DFT results

LDA run on Co2CuAl in P4/mmm, in the unit cell of Ru2CuAl finished: DOS within ~0.2 eV of E_F = 1.056 states/eV per atom, ⟨v_F⟩ = 1.897 10⁵ m/s, spin polarization P close to the Fermi level = -61.79 %, maximum local spin moment = 0.694 μB
MS-PBEl run on Lu2BiO2 in I4/mmm, at 16 GPa finished: DOS within ~0.2 eV of E_F = 0.103 states/eV per atom
revTPSS run on AuCuIn2O2Se2 in P-4m2 finished: DOS within ~0.2 eV of E_F = 0.240 states/eV per atom
r²SCAN run on AgCu8 in I4/mmm finished: DOS within ~0.2 eV of E_F = 0.272 states/eV per atom, relative total energy (P-31m phase taken as zero) = -9.67 meV per atom
GAM run on LaPdInGa2 in Imm2, (100)-plane biaxial strain: +4.5% finished: DOS within ~0.2 eV of E_F = 0.624 states/eV per atom
LAK run on YTiNbIr2 in I-4m2 finished: DOS within ~0.2 eV of E_F = 0.637 states/eV per atom
SOGGA11 run on V7Pt in I4/mmm finished: DOS within ~0.2 eV of E_F = 0.758 states/eV per atom
PBEsol run on Sc3BiTe2 in Immm finished: DOS within ~0.2 eV of E_F = 0.618 states/eV per atom
WC run on Au2CuSn4 in C2/m, at 1 GPa finished: DOS within ~0.2 eV of E_F = 0.316 states/eV per atom
vdW-DF3-opt2 run on HfZr4In in Cmmm finished: DOS within ~0.2 eV of E_F = 1.125 states/eV per atom
PBEsol run on Ni3Fe in I4/mmm finished: DOS within ~0.2 eV of E_F = 0.998 states/eV per atom, ⟨v_F⟩ = 2.406 10⁵ m/s, spin polarization P close to the Fermi level = -66.01 %, polycrystalline shear modulus in the Voigt-Reuss-Hill approximation = 107.8 GPa, E_Hill = 278.9 GPa, elastic tensor component C11 = 310.2 GPa
r²SCAN run on YUO4 in P4/mmm, (001)-plane biaxial strain: +1.6% (remark: doubtful) finished: DOS within ~0.2 eV of E_F = 0.189 states/eV per atom, spin polarization P close to the Fermi level = 100 %
PBEsol run on Ag3Cu4 in I4/mmm finished: DOS within ~0.2 eV of E_F = 0.295 states/eV per atom
PBEsol run on RuPd2NiSi4 in Pm, uniaxial [010] strain of -1% finished: DOS within ~0.2 eV of E_F = 0.225 states/eV per atom, strain energy per atom = 0.506 meV per atom, σ_uniaxial (tensile > 0) = -1.357 GPa
r²SCAN run on Zr2Co2Sn in P4/mbm, +3% uniaxial strain along [001] finished: DOS within ~0.2 eV of E_F = 0.842 states/eV per atom, strain energy per atom = 5.318 meV per atom, σ_uniaxial (tensile > 0) = 3.247 GPa
HLE17 run on CaMoN2 in Pmmn finished: DOS within ~0.2 eV of E_F = 0.348 states/eV per atom